Computed values

δ3-MoN / DFT-r2SCAN / formation energy: -0.5 eV per atom; vs measured: MoN (phase not stated): formation enthalpy = -17 kcal/mol, or -0.369 eV/atom
cubic FeHfSr2O6 in Fm-3m, -0.8% biaxial strain in the (001) plane / DFT-PBEsol / magnetic moment: 0.2 μB per atom
orthorhombic Mg3SeTe2 in Imm2, -1.5% uniaxial strain along [100] / DFT-PBEsol / lowest optical phonon at the zone centre (negative if imaginary): 47.53 cm⁻¹ / mean electronic relative permittivity: 5.391
tetragonal Hg2ZnCdTe4 in P-42m, +3% uniaxial strain along [001] / DFT-PBEsol / lowest optical phonon at the zone centre (negative if imaginary): 18.36 cm⁻¹
monoclinic Sb4SSe2Te3 in Cm, -1% biaxial strain in the (001) plane / PBE+D3(BJ) / energy relative to the unstrained cell: 1.240 meV/atom / mean in-plane stress, positive in tension: -0.691 GPa
PbSrTi2O6 in P4mm / GLLB-SC / theoretical smallest direct gap: 4.306 eV
orthorhombic WTiO5 in Pmn21 / DFT-PBE / volume: 13 Å³ per atom
MgCdSn2O4 in Pm / MACE-MPA-0 (machine-learned potential) / volume: 17 Å³ per atom
monoclinic NiCoSi4 in C2/m, -1.2% uniaxial strain along [100] / DFT-PBEsol / density of states within about 0.4 eV of the Fermi level: 0.181 states/eV per atom / energy relative to the unstrained cell: 1.482 meV/atom / uniaxial stress, positive in tension: -3.117 GPa
rhombohedral MgI2 in R-3m, +3% biaxial strain in the (0001) plane, other dimensions held / DFT (LDA) / theoretical band gap: 3.0 eV
hexagonal WTa4N5 in P-6m2, -1% uniaxial strain along [0001] / DFT-PBEsol / volume: 10 Å³ per atom
orthorhombic NiCo2Pd in Pmm2 / DFT-r2SCAN (remark: doubtful: it includes the strain energy of another functional's geometry) / formation energy: 0.1 eV per atom
orthorhombic Au2RbKO4 in Amm2, -3% biaxial strain in the (001) plane / HSE06@PBE / theoretical band gap: 3.3 eV
trigonal BiAuTe2 in P3m1 / SCAN / density of states within about 0.2 eV of the Fermi level: 0.278 states/eV per atom / mean Fermi velocity: 4.776 10⁵ m/s
trigonal Al3As2Sb in P3m1, -0.75% uniaxial strain along [0001] / DFT-PBEsol / energy relative to the unstrained cell: 0.511 meV/atom / uniaxial stress, positive in tension: -0.839 GPa
3C-SiC in F-43m, -1% biaxial strain in the (111) plane / EDIP (force field) / energy relative to the unstrained cell: 3.351 meV/atom / mean in-plane stress, positive in tension: -5.238 GPa
HfO2 in P42/nmc, -1% biaxial strain in the (001) plane / rSCAN / theoretical smallest direct gap: 5.376 eV; vs measured: unstrained HfO2 (phase not stated): smallest direct gap = 5.9 eV
trigonal CdAg2GeO4 in P-3m1 / SevenNet-l3i5 (machine-learned potential) (remark: doubtful: it includes the strain energy of another functional's geometry) / formation energy: -0.6 eV per atom
rhombohedral BiTlSe2 in R-3m / PW91 / volume: 31 Å³ per atom
hexagonal WSi2 in P6222 / HSEsol / theoretical smallest direct gap: 1.168 eV
monoclinic Ge2BiSb3Te8 in Cm / PET-OMat-S (machine-learned potential) / shear modulus (Hill average): 8.98 GPa / Young's modulus (Hill average): 24.54 GPa / Poisson's ratio (Hill average): 0.367 / longitudinal speed of sound in a polycrystal: 2.543 km/s / transverse speed of sound in a polycrystal: 1.167 km/s / elastic Debye temperature: 124.2 K
rhombohedral CdK4As2 in R-3m, on the lattice of K4ZnAs2 / DFT-PBEsol / theoretical band gap: 0.7 eV
trigonal Sn4LiNaO6 in P-3m1, on the lattice of NaLiNi4O6 / DFT-PBE / mean distance to the nearest neighbour: 2.007 Å / mean distance from the Sn site to its 6 nearest neighbours: 2.203 Å
2H-CuGaO2 in P63/mmc / MACE-MPA-0 (machine-learned potential) / lowest optical phonon at the zone centre (negative if imaginary): 46.87 cm⁻¹
orthorhombic ZrHfSc4O10 in Amm2, -1.5% biaxial strain in the (001) plane, other dimensions held / DFT-PBEsol (remark: doubtful: the differences between the cells may be largely numerical noise or rounding) / electron effective mass: 2.27 electron masses
cubic Na2S, -1.6% biaxial strain in the (001) plane / DFT-PBE / lowest optical phonon at the zone centre (negative if imaginary): 183.2 cm⁻¹
hexagonal TaTiSi2 in P-6m2 / DFT-r2SCAN / formation energy: -0.4 eV per atom
orthorhombic Ni2CoPtB2 in Fmm2 / DFT (LDA) / density of states within about 0.2 eV of the Fermi level: 0.678 states/eV per atom / spin polarisation near the Fermi level: -10.00 % / largest spin moment on one atom: 0.724 μB
cubic FeInO3 in Pm-3m / DFT-PBE / lowest optical phonon at the zone centre (negative if imaginary): -105.5 cm⁻¹
rhombohedral InScY2N4 in R3m / MACE-MPA-0 (machine-learned potential) / formation energy: -1.2 eV per atom
trigonal Cu2Pt in P-3m1 / DFT (LDA) / density of states within about 0.2 eV of the Fermi level: 0.356 states/eV per atom / mean Fermi velocity: 8.215 10⁵ m/s
cubic HfOSe in F-43m / DFT-PBE (remark: without LO-TO splitting) / highest zone-center phonon: 249 cm⁻¹